DFT results

MgAg5 in P-62m was studied in EAM (force field), where its V/N equals 17.9 Å³/atom.
Ti3Te4 in P6_3/m (lattice fixed to that of Sb3Te4) was studied in DFT-LDA, where its average DOS within approximately ±0.4 eV of the Fermi level equals 1.017 states/eV per atom.